DFT results

Experimentally, IrSi (Pnma) has a formation enthalpy of -133.89 kJ/mol, or -0.69383 eV/atom. MnP-type iridium monosilicide was studied in r²SCAN+rVV10, where its formation enthalpy equals -0.72 eV/atom.